Calculated properties

| Crystal | Symmetry | Method | Remark | E_form [eV per atom] |
|---|---|---|---|---|
| Sn3GeSe4 | P2/c | rMS-RPBEl | doubtful: it includes the strain energy of another functional's geometry | -0.3 |